Calculated properties

Formula, Symmetry, Case, Theory, Remark, Result
Ti₃NbN₄, I4/mmm, -, hybrid DFT (HSE06), -, computed band gap 0.00 eV
Al₃N₂Sb, P3m1, -, PET-OMAD-S (machine-learned potential), -, volume 15.0 Å³/atom
Sc₂HfS₄, Cmmm, -, rVV10, -, formation energy -1.94 eV/atom
CsYCdBr₆, P312, -, DFT-PBEsol, without LO-TO splitting, highest zone-center phonon frequency 203 cm-1
Al4NP3, Amm2, -, DFT-PBEsol, -, bulk modulus 98 GPa
La4Sc, R-3m, at 1.5 GPa, DFT (r2SCAN), -, change in volume -5.205 %
ScPd₂Si₂, I4/mmm, -, DFT-PBEsol, -, bulk modulus 150 GPa
MgCu2SnTe4, I-42m, -, TPSSh, -, computed band gap 0.74 eV